With mBEEF, we obtain for CuAgIn2Sn2Se8 (space group Imm2) (remark: doubtful: it includes the strain energy of another functional's geometry) an energy relative to the composition-weighted average of CuInSnSe4 and AgInSnSe4 in their Imma forms of 5.788 meV/atom.